Calculated properties

Sr4GeN4 [P21/c], at 300 K by DFT-r2SCAN -> a-axis κ$_{ph}$ within one 100 nm crystallite 1.8 W/(m K), κ$_L$ along b in a single 100 nm grain 1.3 W/(m K), lattice thermal conductivity along the c axis within a single 100 nm grain 1.3 W/(m K)
rosiaite (lead metaantimonate), evaluated at temperature T = 600 K by DFT-r2SCAN -> median speed of heat-carrying phonons along the highest-κ direction 1.8 km/s, median relaxation time τ of the heat carriers in the direction of maximum thermal conductivity 1.5 ps